First-principles data

Crystal & System & Theory & Remark & E$_{th}$ (thermochemical, 0 K) [eV] \\
\hline
process SnH$_{3}$Br(g) + e⁻ → SnH$_{2}$Br(g) + H⁺(g) + 2e⁻ & - & r2SCAN-D4//ωB97X-D3(BJ) & not checked against measurements & 16.60 \\
gas-phase dissociative electron attachment e⁻ + GaMe2Br → GaMeBr + CH3⁻ & - & PBE0-D3(BJ)//ωB97X-D3(BJ) & not checked against measurements & 3.14 \\
gas-phase W(CO)$_{2}$⁺ production via e⁻ + W(CO)$_{2}$(PH$_{3}$) → W(CO)$_{2}$⁺ + PH$_{3}$ + 2e⁻ & - & r2SCAN-D4//ωB97X-D3(BJ) & not checked against measurements; a ground state's spin is unsure & 9.53 \\
gas-phase dissociative ionization e⁻ + InMe2(OtBu) → InMe2 + OtBu⁺ (rearranged) + 2 e⁻ & - & r2SCAN-D4//ωB97X-D3(BJ) & not checked against measurements & 9.19 \\
gas-phase dissociative electron attachment e⁻ + BH3(SMe2) → BH2(SMe2)⁻ (as loosely held pieces) + H & - & ωB97M-V//ωB97X-D3(BJ) & not checked against measurements & 2.52 \\
dissociative ionization of gaseous SO by electron impact to form S⁺ + O + 2 e⁻ & - & r2SCAN-D4//ωB97X-D3(BJ) & not checked against measurements & 16.02 \\
gas-phase dissociative ionization e⁻ + AlCl2(NMe2) → AlCl2⁺ + NMe2 + 2 e⁻ & - & ωB97M-V//ωB97X-D3(BJ) & not checked against measurements & 11.78 \\
gas-phase dissociative ionization e⁻ + AuMe(PF3) → Au(PF3) + CH3⁺ + 2 e⁻ & - & ωB97M-V//ωB97X-D3(BJ) & not checked against measurements & 13.06 \\
process CCl$_{2}$BrI(g) + e⁻ → CClBrI(g) + Cl⁺(g) + 2e⁻ & - & r2SCAN-D4//ωB97X-D3(BJ) & - & 15.71 \\
gas-phase dissociative ionization e⁻ + BH(NMe3) → B(NMe3) + H⁺ + 2 e⁻ & - & ωB97M-V//ωB97X-D3(BJ) & not checked against measurements; a ground state's spin is unsure & 17.15 \\
ion-pair process e⁻ + SnCl$_{3}$(NiPr$_{2}$)(g) → SnCl$_{3}$⁻(g) + NiPr$_{2}$⁺(g, rearranged) + e⁻ & - & PBE0-D3(BJ)//ωB97X-D3(BJ) & not checked against measurements & 3.55 \\
gas-phase dissociative electron attachment e⁻ + n-Si4H10 → SiH3SiH2SiH2⁻ + SiH3 & parent molecule: tetrasilane & B2GP-PLYP-D3(BJ)//ωB97X-D3(BJ) & not checked against measurements & 1.28 \\